Calculated properties

Calculations on the surface reaction BH2N(C(CH3)(NCH3))(CH3)(ads) → Me-amd(ads) + BH2(ads) on Ru(10-15) (Me-amd: N,N'-dimethylacetamidinate) with optB88-vdW//rev-vdW-DF2 (remark: not checked against measurements) yield a reaction energy at infinite separation of the adsorbed species of -0.31 eV.

With r²SCAN+rVV10//rev-vdW-DF2, we obtain for the elementary step CH3NHCH* + * → CH3NHC* + H* on Mo(110) (remark: not checked against measurements) a reaction energy at infinite separation of the adsorbed species of -0.62 eV.

Calculations on the reaction OH* + CF3C2H4SH → C3H4F3S* + H2O on methyl-functionalized amorphous SiO2 (model of SiOCH) with 2.8 Si-CH3/nm² and 1.4 OH/nm² (simulation cell cross-section 1.45 nm²) with rev-vdW-DF2//r²SCAN+rVV10 (remark: not checked against measurements; one patch of a glass that a learned potential made; the slab may have a lower form) yield a reaction energy with the products still adsorbed, referenced to the separated reactants of 0.08 eV, a reaction energy from the separated reactants to the separated products of 0.41 eV, a reaction energy between isolated reactants and isolated products, surface annealed of 0.28 eV and a desorption energy E_des of the gas-phase product of 0.33 eV.

With r²SCAN+rVV10, we obtain for the reaction O-H* + Hf(OiPr)4 → O-Hf(OiPr)3* + iPrOH (Hf(OiPr)4 = tetraisopropoxohafnium) on amorphous Ta2O5 surface with an OH density of 4.7 nm⁻² (simulation cell cross-section 1.27 nm²) (remark: not checked against measurements; one patch of a glass that a learned potential made; the path is probably at a poor site; the slab has a lower form) a reaction energy with the products still adsorbed, referenced to the separated reactants of -2.16 eV, a reaction energy from the separated reactants to the separated products of -1.54 eV, a reaction energy between isolated reactants and isolated products, surface annealed of -2.29 eV and a desorption energy E_des of the gas-phase product of 0.62 eV.

With RPBE//rev-vdW-DF2, we obtain for the dissociation of adsorbed cyclo[CH2CHCHCHCHCH] into adsorbed C6H6 and H on the Ir(211) surface (remark: not checked against measurements) a reaction energy at infinite separation of the adsorbed species of -0.36 eV.

With RPBE//rev-vdW-DF2, we obtain for *NH3 + *F → *NH2 + *HF on Rh(211) (remark: not checked against measurements) a reaction energy at infinite separation of the adsorbed species of 0.27 eV.

With r²SCAN+rVV10, we obtain for the reaction [C2H3O2]* + Mo(cht)(CO)3 → [C2H3O2]Mo(cht)(CO)2* + CO (Mo(cht)(CO)3 = tricarbonyl(cycloheptatriene)molybdenum) at a full inhibitor layer of acetic acid (bound by AcOH + NH2* → C2H3O2* + NH3; 4.3 per nm²), less one molecule per cell, on amorphous Si3N4 with 4.3 NH2 and 4.3 NH per nm² (1.16 nm² cell) (remark: not checked against measurements; its edge-sharing tetrahedra may be unusually reactive; one patch of a glass that a learned potential made; the separated products may be too high; the slab has a lower form) a reaction energy from the separated reactants to the separated products of 0.98 eV.

Calculations on the reaction cyclo[CH2CH2CH2CH2CHCH]* → cyclo[CH2CH2CH2CHCHCH]* + H* on Al-terminated RuAl(100) with RPBE//rev-vdW-DF2 (remark: not checked against measurements) yield a reaction energy at infinite separation of the adsorbed species of -0.03 eV.

Calculations on the reaction Si2H6 → SiH2(SiH3)* + H* (opening one of the surface's Si-Si bonds) on Si(100)-(2×1), with one H on each dimer atom (1.18 nm² cell) with r²SCAN+rVV10 (remark: not checked against measurements) yield a reaction energy with the products still adsorbed, referenced to the separated reactants of -0.37 eV.